Computed values

Compound & Space group & System & Theory & γ_surf [J/m²] \\
\hline
TaNb12In3 & Pmmm & (212) surface & r2SCAN meta-GGA & 2.17 \\